First-principles data

transition-state theory on r2SCAN+rVV10 gives one He atom in amorphous phase of TiSi₂O₆ (at one cell's bottleneck, in a ring of 3 Ti, 3 Si and 6 O atoms, centred 2.24 Å from the nearest atom of the undisturbed glass, closest contact He to O 2.38 Å) (remark: not checked against measurements; a learned potential made the glass; uncertain by an order of magnitude or more; a real film may be far more permeable) a base-10 logarithm of the gas permeability of that cell in mol/(m·s·Pa) at 25 °C in the dilute limit of -18.2, a base-10 logarithm of the gas permeability of that cell in mol/(m·s·Pa) at 200 °C in the dilute limit of -16.4, a base-10 logarithm of the gas permeability of that cell in mol/(m·s·Pa) at 400 °C in the dilute limit of -15.4 and a base-10 logarithm of the gas permeability of that cell in mol/(m·s·Pa) at 900 °C in the dilute limit of -14.4.

transition-state theory on r2SCAN+rVV10 predicts that one N2 molecule in amorphous phase of Na₂Si₂O₅ (at one cell's bottleneck, in a ring of 4 Na, 3 Si and 7 O atoms, centred 1.28 Å from the nearest atom of the undisturbed glass, closest contact N to Na 2.48 Å) (remark: not checked against measurements; a learned potential made the glass; bonds of the glass change; a lower path may be missing; uncertain by an order of magnitude or more; a real film may be far more permeable) has a base-10 logarithm of the gas permeability of that cell in mol/(m·s·Pa) at 25 °C in the dilute limit of -40.0, a base-10 logarithm of the gas permeability of that cell in mol/(m·s·Pa) at 200 °C in the dilute limit of -30.9 and a base-10 logarithm of the gas permeability of that cell in mol/(m·s·Pa) at 400 °C in the dilute limit of -26.1.

transition-state theory on r2SCAN on r2SCAN+rVV10 geometries gives one NH3 molecule in amorphous phase of GeSe₂ (remark: not checked against measurements; a learned potential made the glass; uncertain by an order of magnitude or more; a real film may be far more permeable; in some cells a lower path may be missing, or the top is approximate, as no saddle converged, or one of the path's saddles is unconfirmed, so the barrier may be too low) a median log10 gas permeability over 5 cells (mol·m⁻¹·s⁻¹·Pa⁻¹, dilute limit, 200 °C) of -20.6 and a median log10 gas permeability over 5 cells (mol·m⁻¹·s⁻¹·Pa⁻¹, dilute limit, 400 °C) of -18.9.

transition-state theory on r2SCAN+rVV10 predicts that one HF molecule in SiOₓ (amorphous, x = 1.5, cell formula Si₄₄O₆₆) (at one cell's bottleneck, in a ring of 7 Si and 5 O atoms, centred 2.16 Å from the nearest atom of the undisturbed glass, closest contact H to O 1.61 Å) (remark: not checked against measurements; the glass is a bond-switching model; may hold only below about 10^2 Pa; uncertain by an order of magnitude or more; a real film may be far more permeable) has a base-10 logarithm of the gas permeability of that cell in mol/(m·s·Pa) at 25 °C in the dilute limit of -16.0.